DFT results

When RbLiS [Pnma] is calculated with DFT (r2SCAN), the computed Eg is 3.19 eV.

We ran hybrid DFT (HSE06) on Rb3BN2 [C2/c] and found that its computed Eg is 2.62 eV.

When Li5NbSi2O9 [P1] is calculated with G0W0 with spin-orbit coupling, the computed Eg is 7.47 eV.

When Rb2CuTaS4 [Fddd] is calculated with hybrid DFT (HSE06), the computed Eg is 2.97 eV.

We ran DFT (r2SCAN) on CuBO2 [I-42d] and found that its computed Eg is 1.13 eV.

We ran DD-r2SCANH with spin-orbit coupling on Tl8B2Se6BrCl [R3m] and found that its computed Eg is 2.01 eV.

We ran hybrid DFT (HSE06) on RbSrBi [P63/mmc] and found that its computed Eg is 0.38 eV.

We ran hybrid DFT (HSE06) on AlNbO3 [P-6m2] and found that its computed Eg is 1.89 eV.